Simulation summary

With GGA-PBEsol, we obtain for a (10-10)-oriented film of Ca2YGa6 (~13 Å thick ({11-20} of the parent hexagonal lattice), outermost Ca replaced by Sc) an average nearest-neighbor distance of 2.712 angstrom, a height difference Δz between the highest and lowest atoms of 11.20 angstrom and a minimum distance d_min from a substitution site to any atom in the rest of the slab of 2.970 angstrom. Calculations on Hf at the Zr position in ZrIr3B4 in P6_3/m (16.7% Hf substitution) with r²SCAN yield a density of states within about 0.4 eV of the Fermi energy of 0.260 states/eV per atom.